Calculated properties

NaAsTe$_{2}$ (P4/mbm, no. 127) was studied in DFT-PBEsol, where its energy of formation equals -0.13 eV per atom.

Within r²SCAN+D3(BJ), CaSrSn$_{2}$O$_{6}$ (P4/mmm, no. 123) is found to have a calculated band gap of 2.42 eV.

Within DFT-PBE, LiLaRu$_{2}$O$_{6}$ (P4/mmm, no. 123) (at 10 GPa) (remark: doubtful) is found to have a spin polarisation near the Fermi level of 8.67 % and a largest spin moment on one atom of 0.287 μB.

Within PBE+SOC, Sn$_{3}$SiC$_{4}$ (P$\bar{4}$3m, no. 215) is found to have a calculated band gap of 1.69 eV.

CaAu$_{5}$ (F$\bar{4}$3m, no. 216) ((111) plane strained biaxially by -3%) was studied in DFT-PBEsol, where its calculated band gap equals 0.00 eV. As measured, unstrained CaAu5 (AuBe5 type, F-43m) has a band gap of 0 eV (a metal, no gap).

Cu$_{3}$Al (P4/mmm, no. 123) was studied in DFT-PBE (remark: without LO-TO splitting), where its top optical phonon equals 283 cm⁻¹.

BaErFe$_{4}$O$_{7}$ (P1, no. 1) was studied in PBE+U, where its lattice constant a equals 6.303 Å, its lattice constant b equals 6.352 Å and its lattice constant c equals 6.394 Å.

Mo$_{2}$Se$_{3}$Te (P3m1, no. 156) ((0001) plane strained biaxially by -1.2%) was studied in PBE+D3(BJ), where its volume equals 20.4 Å³ per atom.